LDA run on Nb2Au(100) slab (P4/nmm), t_film = 10.1 Å finished: density of states within about 0.2 eV of the Fermi level = 0.965 states/eV per atom
PBEsol run on CsAuSe2S(001) slab (C2/c), t_film = 10.6 Å finished: computed smallest direct gap = 1.539 eV
PBEsol+DMFT run on HfTi3Sn2 (Amm2) finished: largest lasting moment of a d shell in the paramagnet = 0.239 μB, largest instantaneous moment of a d shell = 1.698 μB, mass enhancement of the quasiparticles = 1.252
r2SCAN+D3(BJ) run on MgTiTa2O8 (C2), Nb(Ti) center, 1/4 substitution (remark: doubtful: differences from other cells or methods may come from unequal k-meshes, smearings or other settings) finished: largest spin moment on one atom = 0.480 μB
PBEsol run on TiSSe, N(S) center in a sheet, 1/12 substitution finished: work function = 5.6 eV
PBEsol run on Zr5NbC5 (C2/m), Hf substituting for Zr (site 1 of 3), 1 in 15 (remark: doubtful: it relaxed to a cell whose proportions differ from the given one's by over 8%) finished: substitution energy = -0.1 eV
HSE06+D3(BJ) run on HgAt2 (P42/nmc), Li substituting for Hg, 1 in 8 finished: computed widest gap near the Fermi level = 1.219 eV, computed gap between filled and empty levels = 0.000 eV
r²SCAN run on AuCuIn4 (P4/mmm), (101) surface, 11.1 Å film finished: density of states within about 0.2 eV of the Fermi level = 0.438 states/eV per atom
PBEsol run on Cs5AuBr4(100) slab (I4/mmm), t_film = 10.2 Å finished: computed band gap = 2.8 eV
r²SCAN run on Cs2PoI6(111) slab (Fm-3m), t_film = 6.8 Å finished: computed smallest direct gap = 2.230 eV
PBEsol run on Y3Sc5N8 (C2/m), P(N) center (site 1 of 4), 1/16 substitution finished: substitution energy = 2.8 eV
r²SCAN run on La2Pt4AuSn3 (P-4m2), H(i)× center, 30-atom host supercell finished: density of states within about 0.4 eV of the Fermi level = 0.532 states/eV per atom
PBEsol run on ZrNiGe (P4/nmm), As(Ge) center, 1/8 substitution finished: density of states within about 0.4 eV of the Fermi level = 0.547 states/eV per atom
rSCAN run on InGa2AlP4 (P3m1), Va(Ga)× center (site 1 of 2), 32-atom cell, μi = μi(pure element) (remark: doubtful: it includes the strain energy of another functional's geometry) finished: formation energy = 4.6 eV
HSE06 run on CaPt3B (P-6m2), N(i)× center, 30-atom cell, μi = μi(pure element) (remark: doubtful: it includes the strain energy of another functional's geometry) finished: formation energy = 2.4 eV
PBEsol run on Mg2Zn3Se4Te(11-20) slab (R3m), t_film = 6.2 Å finished: ionization potential = 5.7 eV
HSE06 run on TiMo2RuN4(11-20) slab (P-3m1), t_film = 7.1 Å finished: density of states within about 0.2 eV of the Fermi level = 0.395 states/eV per atom
PBEsol run on HfTeSe4, isolated sheet finished: electron affinity = 4.5 eV
PBEsol run on BaMgAsF, film with its surfaces parallel to the (100) planes, film thickness ~11 Å, plane indexed on the ordered lattice, Sb replacing the outermost As atoms finished: mean distance to the nearest neighbour = 2.607 Å, height between the outermost atoms = 9.287 Å, distance from a replaced site to the nearest atom of the rest of the film = 2.670 Å
SCAN run on fluorite-type PtIn2 finished: density of states within about 0.4 eV of the Fermi level = 0.414 states/eV per atom
HSE06 run on Ca2Ag7AuP4 (Pm) (remark: doubtful: it includes the strain energy of another functional's geometry) finished: formation energy = -0.3 eV/atom
PET-OMat-S (machine-learned potential) run on MnNiSe3S (Cm) (remark: doubtful: it includes the strain energy of another functional's geometry) finished: formation energy = -0.4 eV/atom
r²SCAN run on TiNbGe2Si2(100) slab (C2), t_film = 4.3 Å finished: mean distance to the nearest neighbour = 2.515 Å, distance between the film's outermost nuclei = 2.484 Å, shortest distance between two atoms = 2.442 Å
SevenNet-l3i5 (machine-learned potential) run on InGa4Sb5(100) slab (Imm2), t_film = 6.6 Å finished: surface energy = 0.4 J/m2